DFT results

We ran GGA-PBEsol on a (10-10) slab of KCrS2 (potassium chromium disulfide) (No. 164) (slab thickness = 12.4 Å) and found that its E_vac − E_VBM is 3.48 eV. When AgSbSe3 (C2/m) is calculated with r²SCAN, the D(E) averaged from about 0.4 eV below to about 0.4 eV above EF is 0.419 states/eV per atom. When a neutral Si-on-Mo antisite (SiMo) (15-fold site) in Mo9NiSi6 (No. 5) (simulation box of 32 atoms) is calculated with HSE, the D(E) averaged from about 0.4 eV below to about 0.4 eV above EF is 0.416 states/eV per atom. We ran rVV10 on a Cu-for-Si substitution (CuSi) in orthorhombic silicon disulfide (No. 72) (1 in every 12 substituted) and found that its total magnetization of the cell is 1 Bohr magnetons and its maximum local spin moment is 0.190 Bohr magnetons.